Calculated properties

MACE-MPA-0 (machine-learned potential) predicts that TaMoN2 (P63/mmc) (-1.5% biaxial strain in the (10-10) plane) has an E_strain of 10.26 meV atom⁻¹ and an average in-plane stress (σxx + σyy)/2 (tensile > 0) of -10.43 GPa.